{"formula": "Zn₃N₂", "sg": "Ia3̄", "xc": "r2SCAN", "ρ [g/cc]": 6.49, "energy above the lowest-energy combination of other phases [meV atom⁻¹]": -23, "crystal binding energy relative to isolated atoms [eV atom⁻¹]": 2.83, "lab value": "density 6.22 g/cm³ (cubic, 298 K)"}
{"formula": "Na₃Ba₂Th₃F₁₈", "sg": "Cm", "xc": "r²SCAN+rVV10", "V/N [Å³/atom]": 15.2}
{"formula": "Ag2O3", "sg": "Fdd2", "xc": "r2SCAN", "theoretical direct band gap [eV]": 0.89}
{"formula": "MnTi₄GeO₁₂", "sg": "Cmmm", "xc": "r²SCAN+U", "largest local moment [μ_B]": 2.59, "magnetization [T]": 0.00, "energy of the lowest non-ferromagnetic order relative to the ferromagnetic state [meV per magnetic atom]": -4}
{"formula": "NiRhCu2ZnAl3", "sg": "R3m", "xc": "HSEsol", "ΔHf [eV atom⁻¹]": -0.61}
{"formula": "ZnBeSe₂", "sg": "Pmn2₁", "case": "(1 2 0) slab", "xc": "r2SCAN", "E_surf [J m-2]": 0.38}
{"formula": "Au₂NiAl", "sg": "P4mm", "xc": "r2SCAN", "bulk elastic modulus [GPa]": 160}
{"formula": "Ti₄Ta₂Sn₃C₄", "sg": "P6̄m2", "case": "(0001) slab, slab: large", "xc": "r2SCAN", "Ead of H using r²SCAN [eV]": 0.06, "Ead of O using r²SCAN [eV]": 1.09, "r2SCAN adsorption energy of H relative to that of O [eV]": -1.03}